Calculated properties

DFT-PBEsol gives the W-Rh-Pt-Ni compound WRhPt₃Ni (Cmcm, orthorhombic) (remark: without LO-TO splitting) a highest zone-center phonon frequency of 230 cm-1. DFT-PBEsol gives the gold germanide Au₁₂Ge (Im3̄, cubic) (remark: without LO-TO splitting) a highest zone-center phonon frequency of 140 cm-1. MACE-MPA-0 (machine-learned potential) predicts that Nb4Mo3Cr (P4/mmm) (remark: without LO-TO splitting) has a highest zone-center phonon frequency of 253 cm-1. DFT-r2SCAN gives the Ba-Sr-Mg-Bi compound BaSrMg₂Bi₄ (I4mm, tetragonal) (remark: without LO-TO splitting) a highest zone-center phonon frequency of 257 cm-1. DFT (LDA) gives Mo2RhNi (I4/mmm) (remark: without LO-TO splitting) a highest zone-center phonon frequency of 230 cm-1. DFT-PBEsol predicts that the Ti-Nb compound Ti₃Nb₂ (I4/mmm, tetragonal) (remark: without LO-TO splitting) has a highest zone-center phonon frequency of 249 cm-1. DFT-PBEsol predicts that the Ca-Zn-Pb compound Ca₅ZnPb₃ (P6₃/mcm, hexagonal) (remark: without LO-TO splitting) has a highest zone-center phonon frequency of 229 cm-1. SevenNet-0 (machine-learned potential) predicts that Ti6Al2C (Fm-3m) (remark: without LO-TO splitting) has a highest zone-center phonon frequency of 491 cm-1. DFT-PBEsol gives the silver lead manganese chloride Ag₂PbMnCl₆ (R3̄, rhombohedral) (remark: without LO-TO splitting) a highest zone-center phonon frequency of 241 cm-1. DFT-PBEsol gives CdHg₂SeTe₂ (Cmc2₁, orthorhombic) (remark: without LO-TO splitting) a highest zone-center phonon frequency of 181 cm-1. DFT-PBEsol predicts that AgCu (Cmmm) (remark: without LO-TO splitting) has a highest zone-center phonon frequency of 244 cm-1. PET-MAD-S 1.6 (machine-learned potential) predicts that Pd8Al2Sb (C2/m) (remark: without LO-TO splitting) has a highest zone-center phonon frequency of 327 cm-1.